DFT results

At the r2SCAN + SOC level, VNi5Ga4 (space group P4/mmm) shows a magnetic anisotropy constant of -0.11 MJ/m³ and a magnetic anisotropy energy of -0.084 meV per magnetic atom. According to r2SCAN + SOC, Ni3VTe2Se2 (space group Cmm2) has a magnetic anisotropy constant of 0.16 MJ/m³ and a magnetic anisotropy energy of 0.042 meV per magnetic atom. According to r2SCAN + SOC, Ni2Pt6Ga (space group P4_2/mnm) has a magnetic anisotropy constant of 0.71 MJ/m³, a magnetic anisotropy energy of 0.28 meV per magnetic atom, a magnetic anisotropy field of 7.6 T, a magnetic hardness parameter of 4.05 and a bound on the energy product of 11 kJ/m³. At the r2SCAN + SOC level, MoCr2B4 (space group Immm) shows a magnetic anisotropy constant of 0.065 MJ/m³ and a magnetic anisotropy energy of 0.012 meV per magnetic atom. At the r2SCAN + SOC level, Mn3Rh2Pt (space group P-3m1) shows a magnetic anisotropy constant of -2.09 MJ/m³ and a magnetic anisotropy energy of -0.37 meV per magnetic atom. According to r2SCAN + SOC, ScFeRh2 (space group P4/mmm) has a magnetic anisotropy constant of -0.62 MJ/m³ and a magnetic anisotropy energy of -0.23 meV per magnetic atom. At the r2SCAN + SOC level, TcI2Cl2 (space group Immm) shows a magnetic anisotropy constant of 0.29 MJ/m³ and a magnetic anisotropy energy of 0.25 meV per magnetic atom. According to r2SCAN + SOC, Zr2CoZn3 (space group R-3m) has a magnetic anisotropy constant of 0.097 MJ/m³ and a magnetic anisotropy energy of 0.058 meV per magnetic atom. According to r2SCAN + SOC, iron borate (space group Pnma) has a magnetic anisotropy constant of 0.016 MJ/m³ and a magnetic anisotropy energy of 0.0046 meV per magnetic atom. At the r2SCAN + SOC level, La2FeCo2 (space group Immm) shows a magnetic anisotropy constant of 0.60 MJ/m³ and a magnetic anisotropy energy of 0.13 meV per magnetic atom. According to r2SCAN + SOC, Ni4Rh2Pt3 (space group C2/m) has a magnetic anisotropy constant of 1.78 MJ/m³, a magnetic anisotropy energy of 0.22 meV per magnetic atom, a magnetic anisotropy field of 7.1 T, a magnetic hardness parameter of 2.36 and a bound on the energy product of 80 kJ/m³. According to r2SCAN + SOC, Sc2Co17 (space group R-3m) has a magnetic anisotropy constant of -0.10 MJ/m³ and a magnetic anisotropy energy of -0.0088 meV per magnetic atom. According to r2SCAN + SOC, Y2Co5Zn5 (space group Pmmm) has a magnetic anisotropy constant of 0.11 MJ/m³, a magnetic anisotropy energy of 0.026 meV per magnetic atom, a magnetic anisotropy field of 0.66 T, a magnetic hardness parameter of 0.87 and a bound on the energy product of 38 kJ/m³. According to r2SCAN + SOC, Nb2FePt9 (space group P4/mmm) has a magnetic anisotropy constant of 0.24 MJ/m³ and a magnetic anisotropy energy of 0.28 meV per magnetic atom. According to r2SCAN + SOC, CrMnPt2 (space group Pmmm) has a magnetic anisotropy constant of 0.42 MJ/m³ and a magnetic anisotropy energy of 0.076 meV per magnetic atom. At the r2SCAN + SOC level, FePd6In (space group P4/mmm) shows a magnetic anisotropy constant of -0.30 MJ/m³ and a magnetic anisotropy energy of -0.23 meV per magnetic atom. According to r2SCAN + SOC, Mn2GaN (space group P63/mmc) has a magnetic anisotropy constant of 0.0061 MJ/m³ and a magnetic anisotropy energy of 0.0009 meV per magnetic atom. According to r2SCAN + SOC, VMnRuIr (space group F-43m) has a magnetic anisotropy constant of -0.32 MJ/m³ and a magnetic anisotropy energy of -0.11 meV per magnetic atom. At the r2SCAN + SOC level, MgZrCoNi (space group F-43m) shows a magnetic anisotropy constant of -0.17 MJ/m³ and a magnetic anisotropy energy of -0.064 meV per magnetic atom. At the r2SCAN + SOC level, MnTiSe3 (space group C2/m) shows a magnetic anisotropy constant of 0.14 MJ/m³ and a magnetic anisotropy energy of 0.094 meV per magnetic atom. At the r2SCAN + SOC level, MnSe2Br (space group C2/m) shows a magnetic anisotropy constant of 0.26 MJ/m³, a magnetic anisotropy energy of 0.15 meV per magnetic atom, a magnetic anisotropy field of 1.8 T, a magnetic hardness parameter of 1.53 and a bound on the energy product of 28 kJ/m³. According to r2SCAN + SOC, ZrMn3Pt12 (space group P4/mmm) has a magnetic anisotropy constant of -0.27 MJ/m³ and a magnetic anisotropy energy of -0.14 meV per magnetic atom. At the r2SCAN + SOC level, MgNbCoIr (space group F-43m) shows a magnetic anisotropy constant of 0.82 MJ/m³ and a magnetic anisotropy energy of 0.31 meV per magnetic atom. At the r2SCAN + SOC level, TiCoZn2 (space group Pmmn) shows a magnetic anisotropy constant of 0.13 MJ/m³ and a magnetic anisotropy energy of 0.044 meV per magnetic atom. At the r2SCAN + SOC level, SrEuGe2N4 (space group I-4) shows a magnetic anisotropy constant of -0.23 MJ/m³ and a magnetic anisotropy energy of -0.16 meV per magnetic atom. According to r2SCAN + SOC, FeNi5Zn2 (space group I4/mmm) has a magnetic anisotropy constant of -0.37 MJ/m³ and a magnetic anisotropy energy of -0.035 meV per magnetic atom. At the r2SCAN + SOC level, MnPd6Cu (space group P4/mmm) shows a magnetic anisotropy constant of -0.18 MJ/m³ and a magnetic anisotropy energy of -0.13 meV per magnetic atom. At the r2SCAN + SOC level, CrFeNi2 (space group P4/mmm) shows a magnetic anisotropy constant of -0.092 MJ/m³ and a magnetic anisotropy energy of -0.013 meV per magnetic atom. At the r2SCAN + SOC level, Sc2MnPd (space group P4/mmm) shows a magnetic anisotropy constant of -0.22 MJ/m³ and a magnetic anisotropy energy of -0.10 meV per magnetic atom. According to r2SCAN + SOC, MnPt9Zn2 (space group P4/mmm) has a magnetic anisotropy constant of -0.58 MJ/m³. At the r2SCAN + SOC level, Zr5Mn4Au (space group P4/mmm) shows a magnetic anisotropy constant of 0.48 MJ/m³ and a magnetic anisotropy energy of 0.14 meV per magnetic atom. At the r2SCAN + SOC level, Ti2Co2Ir2ZnIn (space group P-4m2) shows a magnetic anisotropy constant of -6.11 MJ/m³ and a magnetic anisotropy energy of -2.2 meV per magnetic atom.